Computed values

- α-titanium, (101̄1) facet: r2SCAN+rVV10 surface formation energy 2.33 J m⁻²; vs experiment: Ti (P63/mmc): mean surface energy 1.7 J/m²